the aqueous cleavage of the Al-O bond of AlF2(H2O)-OAl(OH)2(H2O) (a cluster model of Al2O3) by acid hydrolysis with H3O⁺, 3 further explicit waters, etchant at 1 mol/L, hydrolysis by ωB97M-V/C-PCM//B3LYP-D4 (remark: this method missed its lab check; the metal has fewer neighbors than in many solids, so may react far more easily than its film; the metal may hold too few waters; ωB97M-V's barriers on metals are below measured ones; forms with a further bridge, which can be much lower, were left out) -> Gibbs energy barrier at 25 °C (largest rise from the reactants or any minimum reached first) 40.6 kJ/mol, log10 of the Eyring rate per bond in s⁻¹ (25 °C, 1 mol/L of etchant) 5.7
the aqueous oxidation of the Ge-Si bond of GeH2(SiH3)-SiH3 (a cluster model of SiGe) by H2O2, 2 further explicit waters, etchant at 1 mol/L, multistep oxidation by PBE0-D3(BJ)/SMD//B3LYP-D4 (remark: this method missed its lab check; ωB97M-V's barriers for Ge and SiGe are far above those from measured etch rates) -> Gibbs energy barrier at 25 °C (largest rise from the reactants or any minimum reached first) 125.9 kJ/mol, log10 of the Eyring rate per bond in s⁻¹ (25 °C, 1 mol/L of etchant) -9.3